amorphous InGaZnO4, Zn atom (neighbours O at 1.93, 2.02, 2.02 and 2.03 Å; nearest metal In at 2.94 Å; 2.39 Å from the defect) at an O vacancy (charge +2; the missing O was bonded to 2 Ga and 1 Zn; nearest metals Ga at 2.3 Å, Zn at 2.4 Å, Ga at 2.4 Å, Ga at 3.1 Å and In at 3.5 Å) by LAK ΔSCF on r2SCAN geometries (remark: not checked against measurements; a learned potential made the glass; without the cell's charged background, about 0.2 eV higher per unit of positive charge) -> core-level Zn 2p binding-energy shift (relative to its element's mean in the defect-free film) 0.44 eV
methylated a-SiO₂ (SiOCH model) with 2.8 Si-CH₃ and 1.4 OH per nm², reaction [C4H11O3Si]* + Ru(tmm)(CO)3 → [C4H11O3Si]Ru(tmm)(CO)2* + CO (Ru(tmm)(CO)3 = tricarbonyl(trimethylenemethane)ruthenium) at a full inhibitor layer of butyltrihydroxysilane (bound by Si(nBu)(OH)3 → SiC4H11O3* + H*; 2.8 per nm²), surface cell area 1.45 nm² by rev-vdW-DF2//r2SCAN+rVV10 (remark: not checked against measurements; an unconfirmed saddle; one patch of a glass that a learned potential made; the slab may have a lower form) -> transition-state energy (relative to the separated reactants) 1.34 eV, activation barrier (from the adsorbed state) 1.89 eV